* MoRuNi(001) slab (space group #12), slab thickness = 6.0 Å: DFT-r2SCAN average nearest-neighbor distance 2.396 Å, height difference between the highest and lowest nuclei in the film 4.158 Å, minimum interatomic distance 2.344 Å
* fluorite-type PtAl₂(111) slab (space group #225), slab thickness = 6.8 Å: DFT-PBEsol N(E) within ~0.2 eV of EF 0.444 states/eV per atom